DFT results

With PBEsol, we obtain for Sb substituting for Mg in MgZn2S2Se in Imm2 (1 in 9) a cell spin magnetic moment of 1 μ_B and a largest local magnetic moment (spin contribution) of 0.249 μ_B.

With PBEsol, we obtain for Sb substituting for Sn in SnS2 in I-42d (1 in 10) a cell spin magnetic moment of 0.999 μ_B and a largest local magnetic moment (spin contribution) of 0.123 μ_B.

With r2SCAN, we obtain for a neutral Tl vacancy (site 2 of 2) in I6LaRbTl2 in R3 (30-atom cell) a cell spin magnetic moment of 1 μ_B and a largest local magnetic moment (spin contribution) of 0.095 μ_B.

Calculations on Mg at the Sc position (site 2 of 2) in HfO6PbSc2 in R3 (1 in 8) with r²SCAN+rVV10 yield a cell spin magnetic moment of 1 μ_B and a largest local magnetic moment (spin contribution) of 0.170 μ_B.

With PBEsol, we obtain for Na substituting for Ca in a sheet of CaFAt (1 in 8) (remark: doubtful) a cell spin magnetic moment of 0.487 μ_B and a largest local magnetic moment (spin contribution) of 0.102 μ_B.

Calculations on a neutral Mo vacancy (site 4 of 4) in Mo4SSe5Te2 in P3m1 (36-atom cell) with LDA yield a cell spin magnetic moment of 0.023 μ_B and a largest local magnetic moment (spin contribution) of 0.004 μ_B.

Calculations on Br at the Cl position in elpasolite Cl6Cs2NaTb (1 in 18) with PBEsol yield a cell spin magnetic moment of 18 μ_B and a largest local magnetic moment (spin contribution) of 5.862 μ_B.

Calculations on As at the Se position in I3NbSe in C2/c (1 in 8) with vdW-DF2 yield a cell spin magnetic moment of 1 μ_B and a largest local magnetic moment (spin contribution) of 0.371 μ_B.